Computed values

C dangling bond (backed by three Si, a C adatom over a second-layer C) with added SH near the interface of SiO2 on the polar faces of 4H-SiC, d = 0.4 Å into a-SiO2 from interface 1, 4H-SiC(0001) Si face / a-SiO2 by HISS (remark: one site in one model; shallow levels aren't counted; a lower structure may be missing; the passivant also bonds to other atoms; the defect moves or rebonds away from this site; a nearby site is lower; a lower state of another sort isn't counted; its depth differs with its charge) => stable charge with the Fermi level at the VBM of 4H-SiC 2 e, stable charge with the Fermi level at the CBM of 4H-SiC 0.00 e